compound	space group	case	theory	remark	result
HfCdCu2Se2Te2	Fmm2, No. 42	(001) biaxial strain, ε_∥ = +1%, ε_⊥ = 0	PBEsol	doubtful	average high-frequency dielectric constant 10.73; polarization-averaged long-wavelength refractive index 3.276
MgLu2SiO6	R-3	-	r2SCAN	-	average high-frequency dielectric constant 3.874; polarization-averaged long-wavelength refractive index 1.968; birefringence (n_e − n_o) -0.035
CsKPdC2 (cesium potassium palladium carbide)	P3m1, No. 156	-	EV93	-	average high-frequency dielectric constant 4.713; polarization-averaged long-wavelength refractive index 2.171
LiRhS2 (lithium rhodium sulfide)	P-3m1, No. 164	-	LDA	doubtful	average high-frequency dielectric constant 15.42; polarization-averaged long-wavelength refractive index 3.927